First-principles data

PBEsol gives in-plane migration of the F interstitial along the Σ3 (111)[1-10] symmetric tilt boundary of CsCl-structure NiAl (remark: not checked against measurements; some host atoms leave their sites in the lowest form) a segregation energy of the defect from the NiAl lattice interior (negative = trapped at the boundary) of -1.50 eV.